| crystal | space group | case | method | remark | result |
|---|---|---|---|---|---|
| MgAl2O4 spinel | Fd-3m | interstitial Cr | HSE | a lower state may be missing; less sure for a partly filled d or f shell; the host's gap may be too narrow; this method missed its lab check | trap level Et − Ev (3+/2+) 3.71 eV; trap depth Ec − Et (3+/2+) 3.47 eV; trap level Et − Ev (2+/+) 5.11 eV; trap depth Ec − Et (2+/+) 2.07 eV; trap level Et − Ev (+/0) 6.56 eV; trap depth Ec − Et (+/0) 0.62 eV |
| dissociation step *CH₂CH → *CH₂ + *CH on the (0001) facet of Co | - | - | harmonic transition-state theory on rev-vdW-DF2 | this method missed its lab check on barriers | log10 of the forward rate coefficient in s⁻¹ at 200 °C 5.3; log10 of the forward rate coefficient in s⁻¹ at 300 °C 6.6; log10 of the forward rate coefficient in s⁻¹ at 400 °C 7.6; log10 kb (s⁻¹ per site, unit coverages) at 300 °C 6.4 |